Calculated properties

## ordered Hf0.5Ti0.5O2 (I-4m2), (100) surface plane, 5.8 Å slab
MACE-MPA-0 (machine-learned potential) results
surface energy γ: 0.76 J/m^2

## NbWGeSi3 (Amm2), (010) surface plane, 4.6 Å slab
MACE-MPA-0 (machine-learned potential) results
surface energy γ: 1.57 J/m^2

## Co3Ni2Si10 (C2/m), (100) surface plane, 10.8 Å slab
PET-OMat-S (machine-learned potential) results
surface energy γ: 1.74 J/m^2

## K2HgO2 (I4/mmm), (100) surface, 5.8 Å film
MACE-MPA-0+D3(BJ) (machine-learned potential) results
surface energy γ: 0.63 J/m^2

## HfZrN2 (I41/amd), (001) surface, 9.1 Å film
r²SCAN results
remark: doubtful: it includes the strain energy of another functional's geometry
surface energy γ: 1.70 J/m^2

## TaV4 (C2/m), (110) surface, 8.1 Å film
GGA-PBE results
surface energy γ: 2.45 J/m^2

## B1 LiBr, (001) surface plane, 16.2 Å slab
LDA results
surface energy γ: 0.21 J/m^2

## FeNiB2 (Amm2), (010) surface plane, 8.4 Å slab
GGA-PBE results
remark: doubtful: it includes the strain energy of another functional's geometry
surface energy γ: 2.84 J/m^2